Simulation summary

At the HSE06 level, La3RhPd2Ga3 (space group P-62m) (remark: doubtful: it includes the strain energy of another functional's geometry) shows a formation energy of -0.97 eV per atom.
According to r²SCAN, Ni9Co2Mn (space group #123) has a lowest optical phonon at the zone centre (negative if imaginary) of 111.0 cm⁻¹.
At the PBEsol level, MnRu2PtNi4 (space group P4/mmm) shows a density of 11.96 g/cm³, a mean distance to the nearest neighbour of 2.543 Å, a lattice constant a of 3.649 Å, a lattice constant c of 7.165 Å and a mean distance from the Ru site to its 12 nearest neighbours of 2.565 Å.
According to MACE-MPA-0 (machine-learned potential), Al2In3P3Sb2 (space group #44) (-0.5% uniaxial strain along [100]) has a volume of 27.4 Å³ per atom.
At the PBEsol level, Sn2CdSe2Te (space group #69) shows a density of states within about 0.4 eV of the Fermi level of 0.226 states/eV per atom.
At the PBEsol+DMFT level, Ni7Ge (space group P-6m2) shows a largest lasting moment of a d shell in the paramagnet of 0.300 μB, a largest instantaneous moment of a d shell of 1.036 μB and a mass enhancement of the quasiparticles of 1.956.
According to PBEsol, IrCr3N (space group #221) (remark: without LO-TO splitting) has a highest zone-center phonon frequency of 687 cm⁻¹.
At the PBEsol level, LaSbS (space group #59) (on the lattice of LaAsS) shows a mean distance to the nearest neighbour of 2.834 Å and a mean distance from the Sb site to its 2 nearest neighbours of 2.809 Å.